crystal & space group & system & theory & remark & density of states within about 0.2 eV of the Fermi level [states/eV per atom] \\
\hline
YSc2Al6 & P6/mmm & (10-10) surface, 6.7 Å film & r2SCAN+SOC & doubtful & 0.640 \\
Y3PSb2(110) surface & I4/mmm, tetragonal & 11.9 Å film & PBEsol & - & 0.137 \\